Calculated properties

crystal & system & functional & remark & result \\
\hline
otherwise H-saturated Si(110) & reaction Si3H8(g) → SiH(SiH3)2* + H* (dissociative adsorption) at two top atoms that surface each other across a trough (bare Si and bare Si), 1.25 nm² cell & RPBE//r²SCAN+rVV10 & r2SCAN+rVV10 missed its lab check on barriers; the saddle may be that of another motion & activation energy from the adsorbed state 0.01 eV; ETS − E(separated reactants) 0.40 eV; reverse barrier 2.10 eV; maximum uphill energy along the reaction pathway, from any state to any later one 0.40 eV \\
clean (001) surface of GaAs in the β2(2×4) structure & reaction Al(CH3)3(g) → Al(CH3)2* + CH3* (dissociative adsorption) at the two atoms of one dimer (bare As and bare As), the dimer is a top one, 2.55 nm² cell & rev-vdW-DF2//r²SCAN+rVV10 & r2SCAN+rVV10 missed its lab check on barriers; a higher saddle may lie on the way & activation energy from the adsorbed state 1.62 eV; ETS − E(separated reactants) 0.76 eV; reverse barrier 1.78 eV \\
clean TiN(100) & reaction Ru(EtCp)(dmpd) → Ru(EtCp)* + dmpd* (Ru(EtCp)(dmpd) = (2,4-dimethylpentadienyl)(ethylcyclopentadienyl)ruthenium) at a full inhibitor layer of pyridine (bound by pyridine → C5H4N* + ½ H2; 4.5 per nm²), less one molecule per cell,, 1.78 nm² cell & optB88-vdW//r²SCAN+rVV10 & not checked against measurements; a structure isn't fully relaxed; from a constrained structure, not a true saddle; its electronic state is in doubt & activation barrier from the adsorbed state 7.18 eV \\
unpassivated (111)-oriented CoSi2 with a terminal Si-Co-Si trilayer & reaction SiMe3(NMe2) → SiMe3* + NMe2* (SiMe3(NMe2) = (dimethylamino)trimethylsilane), 1.10 nm² cell & optB88-vdW//r²SCAN+rVV10 & r2SCAN+rVV10 missed its lab check on barriers & activation barrier from the adsorbed state 1.32 eV; energy of the transition state with respect to the separated reactants 0.34 eV \\
GaN (10-10) surface, otherwise clean & reaction In(CH3)2* → InCH3* + CH3* (decomposition of an adsorbed fragment; the group's CH3 moves to a surface Ga atom that is three or more bonds from its site, and its In atom bonds to a surface N atom that is two bonds from its site) at two bonded surface atoms (Ga-H and N-In(CH3)2), 1.32 nm² cell & r²SCAN+rVV10 & this method missed its lab check on barriers; the surface rearranged as it relaxed & forward activation energy 0.14 eV; reverse barrier 0.42 eV \\
H-covered Ge(111) & reaction AsH3(g) + H* → AsH2* + H2(g) (exchange with a surface group; the two bonds swap partners) at a surface Ge atom, 1.25 nm² cell & RPBE//r²SCAN+rVV10 & not checked against measurements & activation energy from the adsorbed state 1.73 eV; ETS − E(separated reactants) 1.86 eV; barrier for the back reaction of the adsorbed products 2.13 eV; overall kinetic barrier for reaction and desorption (largest cumulative climb between any state and a later one) 1.86 eV \\
β-Si3N4 (0001) slab with 6.0 surface NH2 and 6.0 surface NH per square nanometer & etch step (*N)2(*NH)SiF + HF(g) → (*N)(*NH)SiF2 + *NH (HF breaking the Si-N back bond (to *N), with a neighbouring group of the surface as the proton's relay), 1.50 nm² cell & HSE06-D3(BJ)//r²SCAN+rVV10 & r2SCAN+rVV10 missed its lab check on barriers & activation energy from the adsorbed state 2.31 eV; ETS − E_separated reactants 1.59 eV; reverse barrier 1.40 eV \\
bare Cu(111) & reaction HfCp(OMe)3 → Hf(C5H5)(OMe)2* + OMe* (HfCp(OMe)3 = (cyclopentadienyl)trimethoxohafnium), 0.88 nm² cell & r²SCAN+rVV10 & this method missed its lab check on barriers; crowded by its periodic images & activation barrier from the adsorbed state 0.59 eV; energy of the transition state with respect to the separated reactants -0.75 eV \\
borophosphosilicate glass with three B and two P to 14 Si (modelled as Si28B6P4O75) & reaction Si-O + H2O → Si-OH + H-O of one molecule with one Si-O bond, at the bond with the lowest transition state found & r²SCAN+rVV10 & barely checked against measurements; the glass is a bond-switching model; probably about 0.2 eV too low, to judge by coupled cluster on molecules; the molecule may have easier ways to react & activation energy Ea from the lowest-energy pre-reaction state at the bond 1.30 eV \\
α-cristobalite SiO2(101) with 4.9 NH2 per nm² & reaction NH2* + aniline → NHPh* + NH3, 1.63 nm² cell & ωB97M-V//r²SCAN+rVV10 & r2SCAN+rVV10 missed its lab check on barriers; the slab has a lower form; the surface is metastable, as it has a lower form & activation barrier from the adsorbed state 1.72 eV; energy of the transition state with respect to the separated reactants 0.97 eV \\
Rh(111) with 1.0×10¹⁴ Br/cm² on its terrace & etch step *RhBr2 + *Br → RhBr3(g) (the Rh is an adatom, and takes Br from the terrace), 0.99 nm² cell & RPBE//r²SCAN+rVV10 & not checked against measurements; a higher saddle may lie on the way; its electronic state is in doubt; r2SCAN+rVV10's magnetism here may be an artefact & barrier height 0.30 eV \\
bare C54 TiSi2(001) surface & reaction Ru(dmbd)(CO)3 → C9H9O3Ru* + H* (by C-H scission; Ru(dmbd)(CO)3 = tricarbonyl(2,3-dimethylbutadiene)ruthenium), 1.57 nm² cell & r²SCAN+rVV10 & this method missed its lab check on barriers; other bonds change too; the slab has a lower form & activation barrier from the adsorbed state 1.17 eV; energy of the transition state with respect to the separated reactants -2.01 eV \\
clean GaP(110) surface & reaction Al(CH3)3(g) → Al(CH3)2* + CH3* (dissociative adsorption; Al(CH3)2 goes to the P atom and CH3 to the Ga atom) at two bonded surface atoms (bare Ga and bare P), 1.25 nm² cell & r²SCAN+rVV10 & this method missed its lab check on barriers & activation energy from the adsorbed state 0.08 eV; barrier height measured from the separated reactants -1.25 eV; reverse barrier 0.26 eV; maximum cumulative rise in energy from any state to a later one on the reaction profile, net of any dips 0.08 eV \\
4H-SiC(0001) surface with each topmost Si atom terminated by one H atom & etch step (*C)3SiH + CH3(g) → (*C)3Si• + CH4(g) (CH3• taking H), 0.98 nm² cell & rev-vdW-DF2//r²SCAN+rVV10 & r2SCAN+rVV10 missed its lab check on barriers; on the hexagonally stacked one of this polytype's two terraces; semilocal DFT tends to lower or remove radicals' barriers & activation energy from the adsorbed state 0.04 eV; energy of the transition state with respect to the infinitely separated reactants -0.07 eV; transition-state energy relative to the adsorbed products 0.90 eV; overall barrier height (greatest energy of any state above any preceding one, desorption steps included) 0.11 eV \\
clean GaN(10-10) surface & reaction Mg (adatom) + Ga (top layer) → Mg (top layer) + Ga (adatom) (an adatom's exchange into the top layer), 1.32 nm² cell & ωB97M-V//r²SCAN+rVV10 & not checked against measurements & forward activation energy 0.68 eV; reverse barrier 1.80 eV \\
Si0.5Ge0.5(100)-2×1 surface with one hydrogen atom bonded to each end of every dimer & reaction Ge-H* + Ru(tmm)(CO)3 → Ge-Ru(CO)3(tmm·H)* (Ru(tmm)(CO)3 = tricarbonyl(trimethylenemethane)ruthenium), 1.22 nm² cell & optB88-vdW//r²SCAN+rVV10 & r2SCAN+rVV10 missed its lab check on barriers; from a constrained structure, not a true saddle; one random arrangement of the alloy & activation barrier from the adsorbed state 1.30 eV; energy of the transition state with respect to the separated reactants 0.75 eV \\
amorphous SiO2 (OH/Si = 1/6, modeled as Si36O75H6) & reaction Si-O + NH3 → Si-NH2 + H-O of one molecule with one Si-O bond, at the bond with the lowest transition state found & r²SCAN+rVV10 & barely checked against measurements; the glass is a bond-switching model; probably about 0.2 eV too low, to judge by coupled cluster on molecules & activation energy Ea from the lowest-energy pre-reaction state at the bond 0.78 eV \\
hydroxylated m-HfO2(-111) with 2.3 terminal and 2.3 bridging OH groups per nm² & reaction O-H* + Hf(MeCp)2Me(OMe) → O-Hf(MeCp)2Me* + MeOH (first ligand exchange), 1.31 nm² cell & rev-vdW-DF2//r²SCAN+rVV10 & r2SCAN+rVV10 missed its lab check on barriers; a lower path may exist & activation energy from the adsorbed state 0.43 eV; ETS − E(separated reactants) -0.65 eV; ΔE‡_rev (referenced to an intermediate) 0.26 eV; overall kinetic barrier for reaction and desorption (largest cumulative climb between any state and a later one) 0.49 eV \\
fluorinated α-Al2O3(0001), θ(F) = 15.3 nm⁻² & ligand transfer F* + CCl4 → Cl* + CFCl3, which hands Cl to a top Al atom (originally bonded to 3 O and 3 F), 1.37 nm² cell & RPBE//r²SCAN+rVV10 & r2SCAN+rVV10 missed its lab check on barriers; a lower path may exist; a surface atom is also pulled from its site & activation energy from the adsorbed state 2.27 eV; ETS − E_separated reactants 2.45 eV \\
bare anatase TiO2(101) & etch step Br2(g) → Br (on 1 O) + Br (on 1 Ti) (Br2 breaking its Br-Br bond), 1.16 nm² cell & RPBE//r²SCAN+rVV10 & not checked against measurements; a lower path may exist & activation energy from the adsorbed state 1.34 eV; energy of the transition state with respect to the infinitely separated reactants 1.48 eV; reverse barrier 0.35 eV; largest energy rise from any state to a later one on the reaction profile (overall barrier) 1.48 eV \\
Cu2O(100) with 5.6 bridging OH/nm² (model of native copper oxide) & reaction [C6H6N]* + MoCl5 → Cl* + [C6H6N]MoCl4 at a full inhibitor layer of aniline (bound by aniline + OH* → C6H6N* + H2O; 4.2 per nm²), 1.43 nm² cell & optB88-vdW//r²SCAN+rVV10 & not checked against measurements; a surface atom is drawn up, over an unknown barrier; from a constrained structure, not a true saddle; its electronic state is in doubt; the adsorbed precursor is ionized, so this holds only at about one per cell & activation barrier from the adsorbed state 2.36 eV \\
clean Pt(111) & reaction Mo(NtBu)2(NMe2)2 → C12H29MoN4* + H* (by C-H scission; Mo(NtBu)2(NMe2)2 = bis(tert-butylimido)bis(dimethylamido)molybdenum), 1.07 nm² cell & r²SCAN+rVV10 & this method missed its lab check on barriers; its electronic state is in doubt & activation barrier from the adsorbed state 0.70 eV; energy of the transition state with respect to the separated reactants -3.15 eV \\
amorphous Na2Si2O5 & reaction Si-O + H2O → Si-OH + H-O of one molecule with one Si-O bond, at one 1.57 Å bond picked for a low transition state, with the attacked Si bonded to 4 O, and the leaving O to 1 Si and 3 Na at angles of 119°, 119° and 120° to the bond & PBE0-D3(BJ) on r²SCAN+rVV10 geometries & barely checked against measurements; a learned potential made the glass; other bonds change too; probably about 0.2 eV too low, to judge by coupled cluster on molecules; the search is unsure in glasses with a metal; includes the molecule's move from another atom, where it may react more easily; the attacked bond doesn't fully break & activation energy Ea from the lowest-energy pre-reaction state at the bond 1.19 eV \\
clean Si(001)-(2×1) with one top-layer Sn neighbour that is not bonded to the reaction site, at the nearest like site & reaction SiH3CH3(g) → SiH2CH3* + H* (dissociative adsorption) at the two atoms of one dimer (bare Si and bare Si), 2.36 nm² cell & r²SCAN+rVV10 & this method missed its lab check on barriers & activation energy from the adsorbed state 0.39 eV; ETS − E(separated reactants) -0.27 eV; reverse barrier 2.02 eV \\
clean AlN(10-10) surface & reaction SiH4(g) → SiH3* + H* (dissociative adsorption; SiH3 goes to the Al atom and H to the N atom) at two top atoms that surface each other across a trough (bare Al and bare N), 1.23 nm² cell & ωB97M-V//r²SCAN+rVV10 & r2SCAN+rVV10 missed its lab check on barriers & activation energy from the adsorbed state 0.83 eV; ETS − E(separated reactants) 0.26 eV; reverse barrier 1.80 eV \\
α-AlF3(01-12) at its fivefold site & ligand transfer F* + SnCl4 → Cl* + SnFCl3, which hands Cl to a top Al atom (originally bonded to 5 F), 1.92 nm² cell & r²SCAN+rVV10 & this method missed its lab check on barriers; no saddle was found; the ligand ends on another atom & activation energy from the adsorbed state 2.17 eV \\
a-SiCN:H with 21 at.% H (modeled as Si46N32C26H28) & reaction Si-N + NH3 → Si-NH2 + H-N of one molecule with one Si-N bond, mean over 3 typical bonds & rev-vdW-DF2 on r²SCAN+rVV10 geometries & barely checked against measurements; the glass is a bond-switching model; this glass's gap and easiest reactions may be those of defects; probably about 0.2 eV too low, to judge by coupled cluster on molecules; many such bonds gave no path; at some sites the attacked bond doesn't fully break; at some sites the search may have missed a lower form; at some sites a higher saddle may lie on the way; at some sites it includes the molecule's move from another atom, where it may react more easily & activation energy Ea from the lowest-energy pre-reaction state at the bond 2.06 eV \\
clean GaSb(110) surface & reaction N (adatom) + Sb (top layer) → N (top layer) + Sb (adatom) (an adatom's exchange into the top layer), 1.58 nm² cell & rev-vdW-DF2//r²SCAN+rVV10 & not checked against measurements; other bonds change too & forward activation energy 0.39 eV; reverse barrier 0.28 eV \\
bare hexagonal La2O3(0001) & reaction Hf(NMe2)4 → Hf(NMe2)3* + NMe2* (dissociative adsorption), 1.20 nm² cell & HSE06-D3(BJ)//r²SCAN+rVV10 & r2SCAN+rVV10 missed its lab check on barriers; the saddle may be that of another motion & activation energy from the adsorbed state 1.01 eV; ETS − E(separated reactants) -2.07 eV; reverse barrier 0.05 eV; maximum uphill energy along the reaction pathway, from any state to any later one 1.01 eV \\
clean Ru(10-10) & reaction MoO2Cl2 → MoOCl2* + O*, 0.92 nm² cell & optB88-vdW//r²SCAN+rVV10 & r2SCAN+rVV10 missed its lab check on barriers; a higher saddle may lie on the way; its electronic state is in doubt; r2SCAN+rVV10's magnetism here may be an artefact & activation barrier from the adsorbed state 0.68 eV; energy of the transition state with respect to the separated reactants -3.64 eV \\
hydrogenated a-SiC containing 42 atom % H (Si40C44H60 supercell) & reaction Si-Si + NH3 → Si-NH2 + H-Si of one molecule with one Si-Si bond, at the bond with the lowest transition state found & rev-vdW-DF2 on r²SCAN+rVV10 geometries & barely checked against measurements; the glass is a bond-switching model; probably about 0.2 eV too low, to judge by coupled cluster on molecules & activation energy Ea from the lowest-energy pre-reaction state at the bond 1.26 eV \\
clean Si(001)-(2×1) with a subsurface P atom under the reaction site & reaction GeH4(g) → GeH3* + H* (dissociative adsorption) at the two atoms of one dimer (bare Si and bare Si), 2.36 nm² cell & rev-vdW-DF2//r²SCAN+rVV10 & r2SCAN+rVV10 missed its lab check on barriers & activation energy from the adsorbed state 0.35 eV; ETS − E(separated reactants) 0.01 eV; reverse barrier 2.19 eV \\